| Crystal | Case | Theory | Remark | Result |
|---|---|---|---|---|
| a-InGaO (In:Ga = 1:5) | Ga atom (with a share of the trapped electrons; neighbours O at 1.89, 1.89 and 1.93 Å; H at 2.02 Å; nearest metal In at 2.70 Å; 1.59 Å from the defect) at an O vacancy holding one H (charge -1; as H on metal; the missing O was bonded to 1 In and 2 Ga; nearest metals Ga at 1.6 Å, Ga at 2.0 Å, In at 2.2 Å, Ga at 3.3 Å and Ga at 3.3 Å) | HSE06 on r²SCAN geometries | such values missed their lab check; a learned potential made the glass; metals trap two of the electrons, and in HSE06 such forms are almost never as stable as charge +1 | C_Q(⁷¹Ga) 25.4 MHz; asymmetry ηQ of the quadrupole coupling tensor 0.12 |
| a-GaZnO (Ga:Zn = 2:1) | Ga atom (bonded to 4 O at 1.83 to 1.91 Å), melt-quench model no. 8, without defects | LAK on r²SCAN geometries | such values missed their lab check; a learned potential made the glass | C_Q(⁷¹Ga) 21.5 MHz |
| a-InGaO (In:Ga = 1:2) | Ga atom (bonded to 4 O; 3.05 Å from the defect) at an O vacancy holding two H (charge 0; as two H on metals; the missing O was bonded to 2 Ga; nearest metals Ga at 1.7 Å, Ga at 1.9 Å, Ga at 2.6 Å, In at 3.4 Å and In at 3.5 Å) | r²SCAN | such values missed their lab check; a learned potential made the glass; includes a lasting rearrangement of the glass | C_Q(⁷¹Ga) 11.2 MHz; asymmetry ηQ of the quadrupole coupling tensor 0.70 |
| amorphous 2:3:1 indium-gallium-zinc oxide | Ga atom (bonded to 5 O; 3.81 Å from the defect) at interstitial H (charge -1; as a hydroxyl; nearest metals In at 2.6 Å, Ga at 2.8 Å, In at 2.9 Å, Ga at 3.0 Å and In at 3.1 Å) | LAK on r²SCAN geometries | such values missed their lab check; a learned potential made the glass; metals trap two of the electrons, and in HSE06 such forms are almost never as stable as charge +1; includes a lasting rearrangement of the glass | C_Q(⁷¹Ga) 9.6 MHz |
| am-Ga₂O₃ | Ga atom (bonded to 4 O; 2.76 Å from the defect) at an O vacancy (charge 0; the missing O was bonded to 3 Ga; nearest metals Ga at 1.4 Å, Ga at 1.8 Å, Ga at 2.2 Å, Ga at 2.8 Å and Ga at 3.0 Å) | r²SCAN | such values missed their lab check; a learned potential made the glass | C_Q(⁷¹Ga) 13.4 MHz; asymmetry ηQ of the quadrupole coupling tensor 0.13 |
| a-GaZnO (Ga:Zn = 5:1) | Ga atom (bonded to 4 O; 3.25 Å from the defect) at an O vacancy holding one H (charge -1; as H on metal; the missing O was bonded to 3 Ga; nearest metals Ga at 1.6 Å, Ga at 1.7 Å, Ga at 2.2 Å, Ga at 3.2 Å and Ga at 3.3 Å) | r²SCAN | such values missed their lab check; a learned potential made the glass; metals trap two of the electrons; the sign means little, as η is near 1 | C_Q(⁷¹Ga) -18.9 MHz; asymmetry ηQ of the quadrupole coupling tensor 0.97 |
| amorphous 1:4:1 indium-gallium-zinc oxide | Ga atom (with a share of the trapped electrons; neighbours O at 1.92 and 2.04 Å; nearest metal Zn at 2.68 Å; 2.22 Å from the defect) at an O vacancy holding one H (charge -1; as H on metal; the missing O was bonded to 1 In, 2 Ga and 1 Zn; nearest metals Zn at 2.1 Å, In at 2.2 Å, Ga at 2.2 Å, Ga at 2.8 Å and Zn at 3.1 Å) | HSE06 on r²SCAN geometries | such values missed their lab check; a learned potential made the glass; it may ionize in a larger cell; metals trap two of the electrons, and in HSE06 such forms are almost never as stable as charge +1; the sign means little, as η is near 1 | C_Q(⁷¹Ga) 33.8 MHz; asymmetry ηQ of the quadrupole coupling tensor 0.96 |